Calculated properties

r²SCAN+rVV10 with PBEsol's Born charges and ε∞ predicts that rock-salt-structured MgO with Mg-site Be substitution (6 in 16 f.u.) (monodomain at 0 K and constant strain, one unstressed quasi-random configuration, SG P1, pseudocubic lattice parameters a ≤ b ≤ c) (remark: not checked against measurements; the rock-salt cell is probably only metastable; the rock-salt cell is far from its ideal form; r2SCAN+rVV10 misses the rise in permittivity seen in real (Be,Mg)O films) has an effective dielectric constant along the b axis over a ±1 MV/cm field range of 11.0, a field-induced polarization at 1 MV/cm along the b axis, for the stiffer field polarity of 0.88 μC/cm2, a dielectric energy density at 1 MV/cm applied in the less easily polarised sense of the b axis of 0.44 J/cm³, an induced polarization ΔP at E = 1 MV/cm in the more polarizable sense of b of 0.89 μC/cm2 and a stored energy density U under an electric field of 1 MV/cm in the more polarizable sense along b of 0.44 J/cm³.
DFT-LDA gives perovskite SrTiO3 with 1 Ti replaced by In and 1 O by F in a supercell of 8 formula units (lowest-energy configuration found, zero stress, space group P1, pseudocubic axes a ≤ b ≤ c, single-domain response at 0 K and constant strain) (remark: the same calculation in r2SCAN+rVV10 missed its lab check; seems to include a switch that may be irreversible; the cell is polar, so this may be a frozen ferroelectric's response; omits the quantum motion that keeps real SrTiO3 non-polar) an effective dielectric constant along the b axis over a ±1 MV/cm field range of 179, a field-induced polarization at 1 MV/cm along the b axis, for the stiffer field polarity of 8.44 μC/cm2, a dielectric energy density at 1 MV/cm applied in the less easily polarised sense of the b axis of 3.67 J/cm³, an induced polarization ΔP at E = 1 MV/cm in the more polarizable sense of b of 23.05 μC/cm2 and a stored energy density U under an electric field of 1 MV/cm in the more polarizable sense along b of 6.31 J/cm³.
DFT (PBEsol) gives perovskite CaTiO3:Sn (2 Sn_Ti per 8 f.u.) (monodomain at 0 K and constant strain, one unstressed quasi-random configuration, SG P21, pseudocubic lattice parameters a ≤ b ≤ c) (remark: the same calculation in r2SCAN+rVV10 missed its lab check; r2SCAN+rVV10 overestimates undoped CaTiO3's permittivity) an effective dielectric constant along the b axis over a ±1 MV/cm field range of 123, an induced dipole moment per unit volume along b in a 1 MV/cm field of 10.82 μC/cm2 and an energy storage density at 1 MV/cm along b of 3.00 J/cm³.
DFT-LDA predicts that rutile-structured TiO2 with 2 aluminum substituted for titanium and 1 missing oxygen atom per 16 formula units (lowest arrangement found, (110) film strained 50% of the way to the lattice of IrO2, space group Cm, the ideal rutile cell's axes a ≤ b, single domain at 0 K and fixed strain) (remark: the same calculation in r2SCAN+rVV10 missed its lab check; the rutile cell can't hold a distortion that may lower it; for one orientation of the dopants; the cell is polar, so this may be a frozen ferroelectric's response; undoped rutile TiO2 comes out much too soft) has a large-signal εr (E ⊥ film plane, ±1 MV/cm) of 65.9, a field-induced polarization perpendicular to the film at 1 MV/cm, for the stiffer field polarity of 5.63 μC/cm2 and a capacitive energy density at 1 MV/cm (E ⊥ film plane, stiffer bias direction) of 2.79 J/cm³.
DFT (PBEsol) gives the perovskite polymorph of CaHfO3 (+2% biaxially strained (001) film, P21/m structure, pseudo-cubic axes a ≤ b, single-domain fixed-strain response at 0 K) (remark: not checked against measurements) a large-signal εr (E ⊥ film plane, ±1 MV/cm) of 23.7, a P(1 MV/cm) − P(0) along the film normal of 2.01 μC/cm2 and an out-of-plane energy storage density at 1 MV/cm of 1.01 J/cm³.
r²SCAN+rVV10 with PBEsol's Born charges and ε∞ predicts that B1 MgO (+1% biaxially strained (001) film, I4/mmm structure, pseudo-cubic axes a ≤ b, single-domain fixed-strain response at 0 K) (remark: not checked against measurements; r2SCAN+rVV10 misses the rise in permittivity seen in real (Be,Mg)O films) has a large-signal εr (E ⊥ film plane, ±1 MV/cm) of 8.69, a P(1 MV/cm) − P(0) along the film normal of 0.68 μC/cm2 and an out-of-plane energy storage density at 1 MV/cm of 0.34 J/cm³.
DFT-LDA gives the perovskite polymorph of GdScO3 (-1% biaxially strained (001) film, P21/m structure, pseudo-cubic axes a ≤ b, single-domain fixed-strain response at 0 K) (remark: not checked against measurements) a large-signal εr (E ⊥ film plane, ±1 MV/cm) of 24.5, a P(1 MV/cm) − P(0) along the film normal of 2.08 μC/cm2 and an out-of-plane energy storage density at 1 MV/cm of 1.04 J/cm³.
DFT-LDA predicts that an anatase-type TiO2–ZrO2 superlattice with (001) stacking (3 and 1 cation planes in turn, stress-free, space group P21, the ideal anatase cell's axes a ≤ b, single domain at 0 K and fixed strain) (remark: the same calculation in r2SCAN+rVV10 missed its lab check; the cell is polar, so this may be a frozen ferroelectric's response) has a dielectric constant perpendicular to the layers from a finite difference between ±1 MV/cm of 24.5, an induced dipole moment per unit volume perpendicular to the layers at 1 MV/cm of 2.08 μC/cm2 and a stored energy density U at 1 MV/cm along the stacking direction of 1.03 J/cm³.
r²SCAN+rVV10 with PBEsol's Born charges and ε∞ predicts that rutile-type TiO2 ((101) film strained 25% of the way to the lattice of SnO2, space group P1, the ideal rutile cell's axes, single domain at 0 K and fixed strain) (remark: this method missed its lab check; its symmetry isn't settled; undoped rutile TiO2 comes out much too soft) has a large-signal εr (E ⊥ film plane, ±1 MV/cm) of 313, a field-induced polarization perpendicular to the film at 1 MV/cm, for the stiffer field polarity of 27.51 μC/cm2 and a capacitive energy density at 1 MV/cm (E ⊥ film plane, stiffer bias direction) of 11.66 J/cm³.
DFT (PBEsol) gives rutile-structured TiO2 with 2 aluminum substituted for titanium and 1 missing oxygen atom per 8 formula units (lowest arrangement found, (100) film at 0% biaxial strain, space group Cm, the ideal rutile cell's axes, single domain at 0 K and fixed strain) (remark: the same calculation in r2SCAN+rVV10 missed its lab check; undoped rutile TiO2 comes out much too soft) a large-signal εr (E ⊥ film plane, ±1 MV/cm) of 29.1, a field-induced polarization perpendicular to the film at 1 MV/cm, for the stiffer field polarity of 2.44 μC/cm2 and a capacitive energy density at 1 MV/cm (E ⊥ film plane, stiffer bias direction) of 1.21 J/cm³.
DFT-LDA predicts that rutile-structured TiO2 with 2 aluminum substituted for titanium and 1 missing oxygen atom per 16 formula units (fully strained single-domain (101) epilayer on MoO2, lowest-energy configuration sampled, SG P1, axes as in ideal rutile, at 0 K and constant strain) (remark: the same calculation in r2SCAN+rVV10 missed its lab check; the rutile cell can't hold a distortion that may lower it; for one orientation of the dopants; seems to include a switch that may be irreversible; the cell is polar, so this may be a frozen ferroelectric's response; undoped rutile TiO2 comes out much too soft) has a large-signal εr (E ⊥ film plane, ±1 MV/cm) of 161, a field-induced polarization perpendicular to the film at 1 MV/cm, for the stiffer field polarity of 8.64 μC/cm2 and a capacitive energy density at 1 MV/cm (E ⊥ film plane, stiffer bias direction) of 4.16 J/cm³.
DFT (PBEsol) predicts that perovskite BaZrO3 ((001) film at +2% biaxial strain, space group Fmmm, pseudocubic axes a ≤ b, single domain at 0 K and fixed strain) (remark: not checked against measurements; its symmetry isn't settled) has a large-signal εr (E ⊥ film plane, ±1 MV/cm) of 45.3, a P(1 MV/cm) − P(0) along the film normal of 3.92 μC/cm2 and an out-of-plane energy storage density at 1 MV/cm of 1.95 J/cm³.
r²SCAN+rVV10 with PBEsol's Born charges and ε∞ predicts that the perovskite polymorph of NdInO3 (stress-free Pnma structure, pseudocubic axes a ≤ b ≤ c, single domain, 0 K, constant strain) (remark: not checked against measurements) has an a-axis large-signal dielectric constant κ for a ±1 MV/cm field swing of 23.5, a dielectric polarisation induced along a by a 1 MV cm⁻¹ field of 2.00 μC/cm2 and an energy storage density (ESD) for a field of 1 MV/cm parallel to a of 0.99 J/cm³.
r²SCAN+rVV10 with PBEsol's Born charges and ε∞ predicts that rutile TiO2 ((110) film at +3% biaxial strain, space group Ima2, the ideal rutile cell's axes a ≤ b, single domain at 0 K and fixed strain) (remark: this method missed its lab check; the cell is polar, so this may be a frozen ferroelectric's response; undoped rutile TiO2 comes out much too soft) has a large-signal εr (E ⊥ film plane, ±1 MV/cm) of 101, a P(1 MV/cm) − P(0) along the film normal of 8.82 μC/cm2 and an out-of-plane energy storage density at 1 MV/cm of 4.35 J/cm³.
DFT-LDA gives a coherent, periodic (110) multilayer of perovskite-phase SrTiO3 and SrZrO3 (1 and 1 cation planes in turn, stress-free, space group P21, pseudocubic axes a ≤ b, single domain at 0 K and fixed strain) (remark: the same calculation in r2SCAN+rVV10 missed its lab check; the cell is polar, so this may be a frozen ferroelectric's response; omits the quantum motion that keeps real SrTiO3 non-polar) a dielectric constant perpendicular to the layers from a finite difference between ±1 MV/cm of 55.8, an induced dipole moment per unit volume perpendicular to the layers at 1 MV/cm of 4.85 μC/cm2 and a stored energy density U at 1 MV/cm along the stacking direction of 2.44 J/cm³.
DFT (PBEsol) gives rutile TiO2 ((001) film strained 50% of the way to the lattice of MoO2, space group I-4, the ideal rutile cell's axes a ≤ b, single domain at 0 K and fixed strain) (remark: the same calculation in r2SCAN+rVV10 missed its lab check; undoped rutile TiO2 comes out much too soft) a large-signal εr (E ⊥ film plane, ±1 MV/cm) of 274, a P(1 MV/cm) − P(0) along the film normal of 24.15 μC/cm2 and an out-of-plane energy storage density at 1 MV/cm of 13.02 J/cm³.
DFT-LDA predicts that TiO2 (anatase, 16 f.u.) with 1 of the Ti sites occupied by Zn and 1 of the O sites vacant (lowest arrangement found, stress-free, space group Pm, the ideal anatase cell's axes a ≤ b, single domain at 0 K and fixed strain) (remark: the same calculation in r2SCAN+rVV10 missed its lab check; the cell is polar, so this may be a frozen ferroelectric's response) has an effective dielectric constant along the b axis over a ±1 MV/cm field range of 48.5, a field-induced polarization at 1 MV/cm along the b axis, for the stiffer field polarity of 4.18 μC/cm2, a dielectric energy density at 1 MV/cm applied in the less easily polarised sense of the b axis of 2.07 J/cm³, an induced polarization ΔP at E = 1 MV/cm in the more polarizable sense of b of 4.23 μC/cm2 and a stored energy density U under an electric field of 1 MV/cm in the more polarizable sense along b of 2.11 J/cm³.
DFT (PBEsol) predicts that a coherent, periodic multilayer of rock-salt-type MgO and CaO with layers parallel to (110) (2 and 2 cation planes in turn, stress-free, space group Pmmn, pseudocubic axes a ≤ b, single domain at 0 K and fixed strain) (remark: not checked against measurements; r2SCAN+rVV10 misses the rise in permittivity seen in real (Be,Mg)O films) has a dielectric constant perpendicular to the layers from a finite difference between ±1 MV/cm of 12.8, an induced dipole moment per unit volume perpendicular to the layers at 1 MV/cm of 1.05 μC/cm2 and a stored energy density U at 1 MV/cm along the stacking direction of 0.52 J/cm³.
DFT (PBEsol) predicts that rutile-type TiO2 ((001) film clamped to the lattice of RuO2, space group P42/mnm, the ideal rutile cell's axes a ≤ b, single domain at 0 K and fixed strain) (remark: the same calculation in r2SCAN+rVV10 missed its lab check; undoped rutile TiO2 comes out much too soft) has a large-signal εr (E ⊥ film plane, ±1 MV/cm) of 294, a P(1 MV/cm) − P(0) along the film normal of 25.97 μC/cm2 and an out-of-plane energy storage density at 1 MV/cm of 11.37 J/cm³.
DFT-LDA gives rutile-structured TiO2 with 2 scandium substituted for titanium and 1 missing oxygen atom per 8 formula units (0% biaxially strained (001) film, most stable arrangement identified, orthorhombic Imm2, axes as in ideal rutile, taking a ≤ b, single-domain state at constant strain and 0 K) (remark: the same calculation in r2SCAN+rVV10 missed its lab check; undoped rutile TiO2 comes out much too soft) a large-signal εr (E ⊥ film plane, ±1 MV/cm) of 38.8, a P(1 MV/cm) − P(0) along the film normal of 3.35 μC/cm2 and an out-of-plane energy storage density at 1 MV/cm of 1.67 J/cm³.
DFT-LDA predicts that anatase TiO2 co-doped with 1 La and 1 Ta on Ti sites per 16 formula units (lowest-energy arrangement identified, zero stress, space group C2, ideal anatase setting with a ≤ b, monodomain, clamped (constant-strain) response at 0 K) (remark: the same calculation in r2SCAN+rVV10 missed its lab check; the cell is polar, so this may be a frozen ferroelectric's response) has an effective dielectric constant along the b axis over a ±1 MV/cm field range of 38.3, an induced dipole moment per unit volume along b in a 1 MV/cm field of 3.30 μC/cm2 and an energy storage density at 1 MV/cm along b of 1.65 J/cm³.
DFT (PBEsol) predicts that a coherent, periodic multilayer of rock-salt-type MgO and CaO with layers parallel to (001) (3 and 1 cation planes in turn, stress-free, space group P4/mmm, pseudocubic axes a ≤ b, single domain at 0 K and fixed strain) (remark: not checked against measurements; r2SCAN+rVV10 misses the rise in permittivity seen in real (Be,Mg)O films) has a dielectric constant perpendicular to the layers from a finite difference between ±1 MV/cm of 14.8, an induced dipole moment per unit volume perpendicular to the layers at 1 MV/cm of 1.22 μC/cm2 and a stored energy density U at 1 MV/cm along the stacking direction of 0.61 J/cm³.
r²SCAN+rVV10 with PBEsol's Born charges and ε∞ predicts that anatase TiO2 co-doped with 1 Sc and 1 V on Ti sites per 16 formula units (lowest-energy arrangement identified, zero stress, space group P1, ideal anatase setting with a ≤ b, monodomain, clamped (constant-strain) response at 0 K) (remark: this method missed its lab check; the cell is polar, so this may be a frozen ferroelectric's response) has an a-axis large-signal dielectric constant κ for a ±1 MV/cm field swing of 58.1, a ΔPa at E = 1 MV/cm (stiffer polarity) of 5.05 μC/cm2, a stored energy density at 1 MV/cm along a (stiffer field polarity) of 2.47 J/cm³, a ΔPa at E = 1 MV/cm (softer polarity) of 5.07 μC/cm2 and an a-axis stored energy density U at 1 MV/cm for the softer polarity of 2.49 J/cm³.
r²SCAN+rVV10 with PBEsol's Born charges and ε∞ gives rutile-structured TiO2 with 1 strontium substituted for titanium and 1 missing oxygen atom per 16 formula units (lowest-energy config. found, zero-stress cell, s.g. Cm, ideal-rutile axes a ≤ b, monodomain, const. strain, 0 K) (remark: this method missed its lab check; the rutile cell is partly reconstructed; the rutile cell can't hold a distortion that may lower it; seems to include a switch that may be irreversible; the cell is polar, so this may be a frozen ferroelectric's response; undoped rutile TiO2 comes out much too soft) a secant permittivity along c between ±1 MV/cm of 196, a polarization change ΔP from 0 to 1 MV/cm along the stiffer of the ±c directions of 12.44 μC/cm2, a U_stored (1 MV/cm, E ∥ c, stiffer polarity) of 5.68 J/cm³, an induced polarization at 1 MV/cm in the softer direction along the c axis of 22.15 μC/cm2 and a volumetric energy density stored on charging to 1 MV/cm along c with the softer bias polarity of 9.77 J/cm³.